Calculated properties

Compound & Symmetry & Case & Theory & Remark & Result & lab value \\
\hline
MgZn$_3$O$_4$ & Amm2 & (010) face, film thickness 11.5 Å & LDA & doubtful: the cell's symmetry or starting geometry may have kept it from a lower structure & surface energy per unit area 3.1 J/m² & - \\
Au & Im-3m & - & PBE & - & cell parameter a 3.304 Å; calculated density 18.14 g/cm3; average nearest-neighbor distance 2.861 Å; average distance from Au to its 8 nearest neighbors 2.861 Å & Au (fc cubic, Fm-3m): density 19.3 g/cm³ (293 K) \\
SnSe$_2$ & - & two-dimensional crystal & HSE06 & - & calculated widest band gap in the vicinity of the Fermi level 1.488 eV; calculated E$_{LUMO}$ − E$_{HOMO}$ 1.488 eV & - \\
SnGe$_2$Si$_3$N$_8$ & Pm & neutral N vacancy (site 1 of 8), 28-atom simulation cell & PBEsol & - & mean outward relaxation of the nearest neighbours around the defect -0.086 Å; maximum atomic displacement in the host lattice 0.589 Å & - \\
SnCdTe$_2$ & R$\bar{3}$m & (11$\bar{2}$0) face, film thickness 8.9 Å & PBE & - & average nearest-neighbor distance 2.859 Å; distance between the top and bottom atomic planes of the slab 7.630 Å; minimum distance between any two atoms 2.806 Å & - \\
TaCoW$_2$ & F$\bar{4}$3m & - & r2SCAN & not the ground state & cell parameter a 6.263 Å & - \\
Sb2Se3 & Pnma & - & HSE06 & - & calculated E$_g$^dir 1.269 eV & smallest direct gap 1.17 eV (orthorhombic, 298 K) \\
BaPtGe & P2$_1$3 & (001) face, film thickness 10.3 Å & SCAN & - & work function φ 3.0 eV & - \\
CdZn$_3$O$_4$ & P3m1 & (11$\bar{2}$0) face, film thickness 6.6 Å & MACE-MPA-0 (machine-learned potential) & - & surface energy per unit area 0.7 J/m² & - \\
In$_4$TeS$_3$ & - & two-dimensional crystal & PBE & doubtful & electron affinity (EA) 4.3 eV & - \\
SnPb$_3$S$_2$Se$_2$ & - & two-dimensional crystal & PET-OMat-S (machine-learned potential) & - & E$_{mix}$ (reference: Sn$_2$SSe and Pb$_2$SSe sheets of the same type) 1.926 meV per atom & - \\
alpha′-Ag3In & Pm-3m & (111) surface, 9.8 Å film & PBE+D3(BJ) & - & calculated electronic band gap 0.0 eV & - \\